According to optB88-vdW//rev-vdW-DF2, the bond scission of adsorbed CHC that gives C2* and H* on rhodium (100) (remark: the same calculation in rev-vdW-DF2 missed its lab check) has an activation energy from the adsorbed reactant of 1.49 eV.